formula & symmetry & system & method & remark & result \\
\hline
orthorhombic SmSeO3Cl & Pnma, no. 62 & cerium atom occupying a samarium lattice site (CeSm) & r²SCAN with HSE06 band edges & - & zero-phonon line (ZPL) for electron capture at q = +1 3.80 eV; relaxation energy for electron capture in charge state +1 0.91 eV; ⟨ħω⟩ (e⁻ capture, initial q = +1) 72 meV; HR factor S, lower limit (e⁻ capture, charge state +1) 12.6; classical activation energy for non-radiative electron capture by a centre of charge +1 2.28 eV; Eem (radiative e⁻ capture, initial charge +1) 2.89 eV \\
Sr4Ta2O9 & P63/m & O vacancy, site 12i at 0.08 0.35 0.6 & r²SCAN with HSE06 band edges & - & zero-phonon line for hole capture in charge state +1 3.31 eV; Franck–Condon relaxation energy on hole trapping by the +1 charge state 1.44 eV; mean phonon energy ħω for hole capture at q = +1 44 meV; HR factor S, lower limit (h⁺ capture, charge state +1) 32.9; ΔEb (classical, nonradiative hole capture, q = +1) 0.60 eV; PL peak position for radiative hole capture by the +1 charge state 1.86 eV \\
orthorhombic potassium beryllium phosphate (KBePO4) & Pna2_1, no. 33 & gallium atom occupying a beryllium lattice site (GaBe) & r²SCAN with HSE06 band edges & - & zero-phonon line for hole capture in charge state -1 4.48 eV; Franck–Condon relaxation energy on hole trapping by the -1 charge state 2.02 eV; mean phonon energy ħω for hole capture at q = -1 54 meV; ΔEb (classical, nonradiative hole capture, q = -1) 0.75 eV; PL peak position for radiative hole capture by the -1 charge state 2.46 eV; free-to-bound emission linewidth at 300 K (hole capture in charge state -1) 0.88 eV \\
tetragonal DyPS4 & I4_1/acd, no. 142 & arsenic atom occupying a sulfur lattice site (AsS), 32g site at (0.09, 0.11, 0.0) & r²SCAN with HSE06 band edges & further charges may be stable & zero-phonon line (ZPL) for electron capture at q = 0 1.71 eV; relaxation energy for electron capture in charge state 0 0.98 eV; ⟨ħω⟩ (e⁻ capture, initial q = 0) 27 meV; HR factor S, lower limit (e⁻ capture, charge state 0) 37.0; classical activation energy for non-radiative electron capture by a centre of charge 0 0.14 eV; Eem (radiative e⁻ capture, initial charge 0) 0.73 eV \\
orthorhombic Na2LuMoO8P & Ibca, no. 73 & magnesium atom occupying a lutetium lattice site (MgLu) & r²SCAN with HSE06 band edges & further charges may be stable & zero-phonon line (ZPL) for electron capture at q = 0 3.67 eV; relaxation energy for electron capture in charge state 0 1.63 eV; ⟨ħω⟩ (e⁻ capture, initial q = 0) 75 meV; classical activation energy for non-radiative electron capture by a centre of charge 0 0.63 eV; Eem (radiative e⁻ capture, initial charge 0) 2.04 eV; emission bandwidth at 300 K for electron capture by a center of charge 0 0.87 eV \\
monoclinic GaCuOS & P2_1/c, no. 14 & gallium antisite on the copper site (GaCu) & r²SCAN with HSE06 band edges & further charges may be stable & zero-phonon line for hole capture in charge state +1 0.84 eV; Franck–Condon relaxation energy on hole trapping by the +1 charge state 0.45 eV; mean phonon energy ħω for hole capture at q = +1 29 meV; HR factor S, lower limit (h⁺ capture, charge state +1) 15.4; ΔEb (classical, nonradiative hole capture, q = +1) 0.08 eV; PL peak position for radiative hole capture by the +1 charge state 0.39 eV \\
trigonal CdMg2O3 & P-3m1, no. 164 & magnesium vacancy (VMg) & r²SCAN with HSE06 band edges & - & zero-phonon line (ZPL) for electron capture at q = -1 2.02 eV; relaxation energy for electron capture in charge state -1 1.11 eV; ⟨ħω⟩ (e⁻ capture, initial q = -1) 58 meV; HR factor S, lower limit (e⁻ capture, charge state -1) 19.1; classical activation energy for non-radiative electron capture by a centre of charge -1 0.18 eV; Eem (radiative e⁻ capture, initial charge -1) 0.91 eV \\
orthorhombic AgLaBaSe2S & Cmcm, no. 63 & zirconium atom occupying a lanthanum lattice site (ZrLa) & r²SCAN+rVV10 with HSE06 band edges & further charges may be stable & zero-phonon line for hole capture in charge state 0 1.80 eV; Franck–Condon relaxation energy on hole trapping by the 0 charge state 0.36 eV; mean phonon energy ħω for hole capture at q = 0 20 meV; HR factor S, lower limit (h⁺ capture, charge state 0) 17.9; ΔEb (classical, nonradiative hole capture, q = 0) 1.44 eV; PL peak position for radiative hole capture by the 0 charge state 1.44 eV \\